First-principles data

We ran r2SCAN+rVV10 on monoclinic ZnSb₂ [P2₁/c] and found that its shear modulus is 24.3 GPa, its Young's modulus is 62.1 GPa, its Poisson ratio is 0.28, its density is 5.61 g/cm³, its hydrostatic bulk modulus is 46.8 GPa and its universal anisotropy index is 0.43.